NbMoS2Br2 [Imm2, #44] | r2SCAN+rVV10 | magnetic moment 0.0 μ_B/atom
PCl5 [P4/n] | r2SCAN+D4 | magnetic moment 0.0 μ_B/atom
UZrIr6 [P4/mmm, #123] | r²SCAN | magnetic moment 0.0 μ_B/atom
CeLuPaO6 [Imm2, #44] | r2SCAN+U | magnetic moment 0.0 μ_B/atom
Cr5O12 [R32, #155] | r2SCAN+U | magnetic moment 0.0 μ_B/atom
K2V2Br5F [P2_1, #4] | r²SCAN | magnetic moment 0.0 μ_B/atom
NaCrBrCl2 [Cc, #9] | r2SCAN+rVV10 | magnetic moment 0.8 μ_B/atom
LiMn2F6 [P42nm] | r2SCAN+U | magnetic moment 0.0 μ_B/atom
Li3Mg2Si [P6_3/mmc, #194] | PBE | magnetic moment 0.0 μ_B/atom
MgHfH6 [Pm-3, #200] | PBE | magnetic moment 0.0 μ_B/atom
Cs2AgScF6 [P4/mmm] | r²SCAN | magnetic moment 0.0 μ_B/atom
CuCd2InSe4 [I-42m, #121] | r²SCAN | magnetic moment 0.0 μ_B/atom
ZnBe3MnS5 [P3m1, #156] | r2SCAN+rVV10 | magnetic moment 0.0 μ_B/atom
Lu3IrO6 [R-3, #148] | r²SCAN | magnetic moment 0.0 μ_B/atom
Co2PdNb4Se12 [C2/m] | r2SCAN+rVV10 | magnetic moment 0.0 μ_B/atom
tin monosulfide (SnS) [Cmc2_1, #36] | r2SCAN+rVV10 | magnetic moment 0.0 μ_B/atom
Ag2BiSbS4 [R-3m, #166] | r²SCAN | magnetic moment 0.0 μ_B/atom
anticotunnite magnesium silicide | LAK | magnetic moment 0.0 μ_B/atom
copper(II) chloride (CuCl2) [Cc, #9] | r²SCAN | magnetic moment 0.0 μ_B/atom
Nb2MoB2 [P4/mbm, #127] | r²SCAN | magnetic moment 0.0 μ_B/atom
Pb2PuO4 [P4/nmm, #129] | r2SCAN+rVV10 | magnetic moment 0.0 μ_B/atom
Pb2Hg4CdF10 [I4/mmm, #139] | r²SCAN | magnetic moment 0.0 μ_B/atom
FeZrF6 [Fm-3m, #225] | r²SCAN | magnetic moment 0.0 μ_B/atom
BaCuTe2 [P4/nmm] | PBE | magnetic moment 0.0 μ_B/atom